Formula & Space group & Case & Method & Remark & Result \\
\hline
wurtzite Al0.83Sc0.17N with Lu on 12.5% of the cation sites & - & stress-free, one quasi-random Al34Sc8Lu6N48 cell, uniform polarization reversal through the layered hexagonal structure & r2SCAN+rVV10 & this method missed its lab check; real films switch at far lower fields & forward-switching intrinsic E_c, from the steepest gradient of the energy–polarization path 16.6 MV/cm; theoretical intrinsic coercivity from the steepest slope of the polarization-reversal path, backward 17.7 MV/cm \\
Si(100)-(2×1), with one H on each dimer atom & - & surface Si atom (bonded to H and 2 Si, and to O of the adsorbate; 0.1 Å above the adsorbate-free surface's top heavy atom; one of 2 alike) beside reacted N2O (split into N2 (with no bond to the surface) and O (on Si)), coverage 0.85 per nm² & r2SCAN on r2SCAN+rVV10 geometries & other products may be lower & Bader atomic charge q(Si) in the electronic ground state 1.52 e; Si Bader charge (core-hole state, incl. hole charge) 0.51 e \\
an isolated pair of neutral Pd and Pb atoms & - & lowest electronic state found, classical scattering by the repulsive part of the potential, Pd striking Pb at rest, by laboratory energy & scalar-relativistic r2SCAN & not checked against measurements & nuclear stopping cross section at 151 eV 390 eV Å²; nuclear stopping cross section at 454 eV 771 eV Å²; nuclear stopping cross section at 1514 eV 1480 eV Å²; nuclear stopping cross section at 4541 eV 2490 eV Å² \\
the reaction H2* → 2 H* on Ir(111) precovered with 5.8 CO per nm² & - & 1.03 nm² cell & optB88-vdW//rev-vdW-DF2 & the same calculation in rev-vdW-DF2 missed its lab check on clean surfaces' barriers; the saddle is mainly another motion than the bond's breaking; the clean surface's value is doubtful & transition-state destabilization relative to the clean surface, both energies referenced to the gas (positive = less stable) 0.04 eV \\
amorphous HfO2 with 6.7 OH per nm² & - & reaction O-H* + HfCl4 → O-HfCl3* + HCl at a full inhibitor layer of trimethoxy(phenyl)silane (bound by SiPh(OMe)3 + H* → SiC8H11O2* + CH4O; 2.5 per nm²), 1.19 nm² cell, gas at 10 Pa & transition-state theory on rev-vdW-DF2//r2SCAN+rVV10 & not checked against measurements; an unconfirmed saddle; one patch of a glass that a learned potential made; other bonds change too; with estimated vibrations & Arrhenius activation energy of the surface reaction starting from the adsorbed state at 250 °C 1.36 eV; base-10 logarithm of the unimolecular rate constant from the adsorbed state in s⁻¹ at 250 °C 0.0; log10(k_−1/s⁻¹) for the reverse step at 250 °C 8.8; lg of the reactive collision probability at the surface at 250 °C -12.0 \\
non-crystalline In–Ga–Zn oxide with [In]:[Ga]:[Zn] = 2:1:3 & - & Zn atom (bonded to 4 O; to 5 O without the defect; 2.30 Å from the defect) at interstitial H (charge -1; as a hydroxyl; nearest metals Zn at 2.3 Å, Zn at 2.4 Å, Zn at 2.5 Å, In at 2.5 Å and Zn at 2.7 Å) & r²SCAN & not checked against measurements; a learned potential made the glass; it may ionize in a larger cell; metals trap two of the electrons, and in HSE06 such forms are almost never as stable as charge +1; includes a lasting rearrangement of the glass; without the cell's charged background, about 0.2 eV higher per unit of positive charge; with the core hole its sign may differ & initial-state Zn 1s core-level binding energy shift relative to the Zn average in the defect-free film -0.04 eV; initial-state zinc 1s core-electron binding energy minus that of the same atom without the defect 0.21 eV \\
2H-WSe2 & P63/mmc & Ru on W's site & DD-RSH-CAM & less sure for a partly filled d or f shell; a lower state may be missing & acceptor ionization energy (0/-1) 1.27 eV; (0/-1) CTL below the CBM 0.24 eV \\
amorphous Si3N4 with 4.3 NH2 and 4.3 NH per nm² & - & reaction N-[C4H8O]* + RuCp2 → N-Ru(C5H5)* + [C4H8O]C5H5* (RuCp2 = bis(cyclopentadienyl)ruthenium) at a full inhibitor layer of butanal (bound by butanal → C4H8O*; 0.9 per nm²), 1.16 nm² cell & rev-vdW-DF2//r2SCAN+rVV10 & not checked against measurements; its edge-sharing tetrahedra may be unusually reactive; one patch of a glass that a learned potential made; the slab has a lower form & E(adsorbed products) − E(separated reactants) 1.72 eV \\
pristine GaN (10-10) facet & - & Hf atom (in C6H18HfN3; bonded to 3 N, and to 2 N of the surface) of the adsorbed product of the step Hf(NMe2)4 → Hf(NMe2)3* + NMe2*, adsorbate coverage of 1.01 per nm² & r2SCAN on r2SCAN+rVV10 geometries & the product may have lower forms & Bader atomic charge q(Hf) in the electronic ground state 2.35 e; Hf Bader charge (core-hole state, incl. hole charge) 2.29 e; Bader electrons gained by the adsorbate upon core-hole creation (overestimates the charge transfer) 0.52 \\
aluminium nitride (AlN) & P6_3mc & primary N recoil, wurtzite (B4), 4-fold coordinated by Al, 192-atom box at 0 K, initial momentum tilted about 3° from [000-1] and 3° from the bond vector toward a neighbor, with the Al atom 1.9 Å ahead lying 0.1 Å off the recoil axis, one simulation with 117 eV transferred to the struck atom & r2SCAN molecular dynamics & - & E_kin of the PKA at 292.4 fs 0.33 eV; E_kin of the PKA at 437.7 fs 0.46 eV \\
monoclinic (P21/c) ZrO2 with Ca on 3.12% of the cation sites and compensating vacancies on 1.56% of the O sites & - & clamped to the polar phase's (001) plane at +2% biaxial strain, in its own lowest orientation, one quasi-random Zr31CaO63 cell & r2SCAN+rVV10 & - & volume/cation 35.38 Å3; σ_∥ (mean in-plane stress, tensile positive) -0.1 GPa \\
gallium monophosphide (GaP) & F-43m & antimony replacing phosphorus at the intrinsic stacking fault on the (111) plane, q = 0 & PBEsol on rescaled r2SCAN geometries (VASP) & not checked against measurements & segregation energy at the site closest to the fault plane (negative = bound) -0.037 eV \\